Compound & Symmetry & Theory & Remark & Enthalpy of formation [eV per atom] \\
\hline
Li$_2$ZnCl$_2$Br$_2$ & Cmmm, orthorhombic & DFT (PBEsol) & - & -1.5 \\
Mo$_2$Ru$_2$CoIrSi$_6$ & Fmm2, orthorhombic & DFT-LDA & doubtful: it includes the strain energy of another functional's geometry & -0.4 \\
Na$_7$NbO$_6$ & R3, rhombohedral & DFT-LDA & doubtful: it includes the strain energy of another functional's geometry & -2.0 \\
BaPt$_3$Si$_2$ & P6/mmm, hexagonal & r2SCAN meta-GGA & - & -0.8 \\
CaLa$_3$Cd$_4$Si$_4$ & C2/m, monoclinic & DFT (PBEsol) & - & -0.5 \\
B3N2As & R32 & r²SCAN+rVV10 & - & -0.6 \\
Lu3ScS4F4 & I4mm & HSE06 hybrid DFT & - & -3.1 \\
BaZn2Si2 & P-3m1 & PET-OMat-S (machine-learned potential) & - & -0.1 \\